First-principles data

At the r²SCAN level, neutral antisite vanadium on the Ge sublattice in W4VGe2Si8 [Fmm2] (simulation box of 45 atoms) shows a density of states N(E) averaged over approximately E_F ± 0.4 eV of 0.227 states/eV per atom. According to GGA-PBEsol, neutral antisite Al on the Sn sublattice in SnAl2Sr3Ge [Imm2] (simulation box of 35 atoms) has a density of states N(E) averaged over approximately E_F ± 0.4 eV of 0.372 states/eV per atom.